{"compound": "(010)-oriented Al3InAs4 surface", "space_group": "Cm", "system": "10.2-Å-thick slab", "method": "PBEsol+D3(BJ)", "theoretical bandgap [eV]": 0.76}
{"compound": "PtKS6I", "space_group": "P312", "method": "RPBE", "theoretical bandgap [eV]": 0.00}